Computed values

- TiAuAl (I4mm), Si substituting for Al, 1 in 9: AM05 density of states within about 0.4 eV of the Fermi energy 0.575 states/eV per atom
- Rh$_6$ScAs$_4$ (P$\bar{6}$m2), neutral vacant Rh site (Va$_\text{Rh}$) (4-fold site), 33-atom cell: optB88-vdW density of states within about 0.4 eV of the Fermi energy 0.530 states/eV per atom
- AlTa<sub>3</sub>C<sub>2</sub> MAX phase, substitutional bismuth impurity at the aluminum site, on 1 of 8 sublattice sites: r²SCAN density of states within about 0.4 eV of the Fermi energy 0.249 states/eV per atom
- In$_5$AgLa (P4/mmm), Sr incorporated on the La sublattice (Sr$_\text{La}$), 1 in 4: HSE density of states within about 0.4 eV of the Fermi energy 0.399 states/eV per atom
- AlCuAu (Ama2), neutral vacant Cu site (Va$_\text{Cu}$), 36-atom cell: r²SCAN density of states within about 0.4 eV of the Fermi energy 0.253 states/eV per atom
- Ga$_2$Rh$_2$Ge (P$\bar{3}$m1): GGA-PBEsol density of states within about 0.4 eV of the Fermi energy 0.518 states/eV per atom
- Pd$_6$NbCa (P4/mmm), neutral vacant Pd site (Va$_\text{Pd}$) (next to 2 Ca, 2 Nb and 8 Pd), 32-atom cell: AM05 (remark: doubtful) density of states within about 0.4 eV of the Fermi energy 0.418 states/eV per atom
- BaPtGa3 (C2/c), Li substituting for Ga (5-fold site), 1 in 18: HSE density of states within about 0.4 eV of the Fermi energy 0.359 states/eV per atom
- Hf2WTiC4 (R3m), neutral Ti-on-W antisite, 32-atom cell: r²SCAN density of states within about 0.4 eV of the Fermi energy 0.214 states/eV per atom
- SnInO$_2$ (C2/m): DFT-LDA density of states within about 0.4 eV of the Fermi energy 0.138 states/eV per atom
- Pd$_{14}$VSc (P4/mmm), neutral vacant Pd site (Va$_\text{Pd}$) (site 1 of 5), 32-atom cell: r²SCAN+rVV10 density of states within about 0.4 eV of the Fermi energy 1.105 states/eV per atom, spin polarisation of the electronic states near the Fermi level 17.78 %, net spin magnetization integrated over the cell 2.312 μB, maximum site-projected spin moment 1.728 μB
- AlCu$_3$Ti$_4$ (P4mm): mBEEF density of states within about 0.4 eV of the Fermi energy 0.518 states/eV per atom
- TaW3S2Se6 (P-6m2), Sb substituting for Se (site 2 of 3), 16.7% Sb: mBEEF density of states within about 0.4 eV of the Fermi energy 0.353 states/eV per atom
- GaZr$_4$Sb (P4/mcc), neutral H interstitial (H$_\text{i}$), 24-atom cell: r²SCAN density of states within about 0.4 eV of the Fermi energy 0.568 states/eV per atom
- Al$_2$YLa (Fm$\bar{3}$m), Ni incorporated on the Al sublattice (Ni$_\text{Al}$), 1 in 16: BEEF-vdW density of states within about 0.4 eV of the Fermi energy 0.591 states/eV per atom
- Cu$_4$Mn$_3$Ge$_2$ (P$\bar{6}$2m): DFT-LDA density of states within about 0.4 eV of the Fermi energy 0.649 states/eV per atom, spin polarisation of the electronic states near the Fermi level -35.91 %, maximum site-projected spin moment 2.884 μB
- TaHf$_3$Sc$_4$N$_8$ (R$\bar{3}$m), O incorporated on the N sublattice (O$_\text{N}$) (next to 3 Hf and 3 Sc), 1 in 16: HSE density of states within about 0.4 eV of the Fermi energy 0.207 states/eV per atom
- Al$_8$Ni$_3$CoRu$_4$ (I4/mmm): AM05 density of states within about 0.4 eV of the Fermi energy 0.260 states/eV per atom
- TiCu3Zn4 (P4/mmm), Au substituting for Cu (site 2 of 3), 1 in 12: r²SCAN density of states within about 0.4 eV of the Fermi energy 0.467 states/eV per atom
- Ga$_3$Co$_4$Fe (P4/mmm), Cu incorporated on the Fe sublattice (Cu$_\text{Fe}$), 1 in 4: GGA-PBEsol density of states within about 0.4 eV of the Fermi energy 0.610 states/eV per atom, spin polarisation of the electronic states near the Fermi level -11.95 %, maximum site-projected spin moment 2.807 μB
- Al$_2$Ag$_2$Y (Cmme), In incorporated on the Al sublattice (In$_\text{Al}$) (5-fold site), 1 in 12: OFR2 density of states within about 0.4 eV of the Fermi energy 0.496 states/eV per atom
- Sr4Bi2Sb (I-42d), Sn substituting for Sb, 1 in 4: rev-vdW-DF2 density of states within about 0.4 eV of the Fermi energy 0.625 states/eV per atom
- AlNi$_8$RhLa$_2$ (Cmmm), neutral vacant La site (Va$_\text{La}$), 36-atom cell: DFT-LDA density of states within about 0.4 eV of the Fermi energy 1.222 states/eV per atom
- ZnLaCa (I4mm), neutral La-on-Ca antisite defect (La$_\text{Ca}$), 27-atom cell: optB88-vdW density of states within about 0.4 eV of the Fermi energy 1.022 states/eV per atom